Calculated properties

surface-bound W(CH2)(CH3) on silicon-terminated tetragonal WSi2(112) by r²SCAN+rVV10//rev-vdW-DF2 (remark: the same calculation in rev-vdW-DF2 missed its lab check) → formation energy referenced to solid W and gas-phase CH4 and H2 1.32 eV
amorphous In-Ga-Zn-O (In:Ga:Zn = 4:2:3), O atom (bonded to 1 In and 3 Zn; to 1 In, 1 Ga and 2 Zn without the defect; 3.92 Å from the defect) at an O vacancy holding two H (charge +2; as one H on metal and a hydroxyl; the missing O was bonded to 1 In, 1 Ga and 2 Zn; nearest metals Ga at 1.8 Å, Zn at 2.1 Å, In at 2.5 Å, Zn at 2.9 Å and Zn at 3.5 Å) by r²SCAN (remark: not checked against measurements; a learned potential made the glass; without the cell's charged background, about 0.2 eV higher per unit of positive charge; with the core hole its sign may differ) → initial-state contribution to the O 1s binding energy shift from the average over O atoms in the defect-free film -0.15 eV, O 1s binding energy shift without final-state effects, relative to the same atom in the absence of the defect 0.42 eV
one Ca atom on free-standing monolayer 1H-MoS2 with one S vacancy in the upper face, where it lands from above by r²SCAN+rVV10 → q_Bader(Ca) 1.48 e, m_Hirshfeld(Ca) 0.16 μ_B, total spin moment M_tot 2 μ_B, nearest-neighbour Ca–Mo distance 3.13 Å
displacement of H2O from [In(H2O)6]³⁺ by N2H4 to form [In(N2H5)(OH)(H2O)4]³⁺ in aqueous solution, ligand, in any protonation state: hydrazine by PBE0-D3(BJ)/SMD//B3LYP-D4 with 12 explicit outer waters (remark: the same calculation in ωB97M-V/SMD missed its lab check; the method's mean absolute error on like measurements is 2.2 log units) → decadic logarithm of the complexation constant at 25 °C 1.8